Simulation summary

GW (G0W0@PBE) predicts that wurtzite ZnS in No. 186 has a calculated band gap Eg of 3.17 eV. Experimentally, it has a band gap of 3.91 eV (2H, 2 K, gap at Gamma).